V₄Cr₅ (space group #139), (100) facet, t_film = 8.6 Å by LDA → density of states within about 0.2 eV of the Fermi energy 1.222 states/eV per atom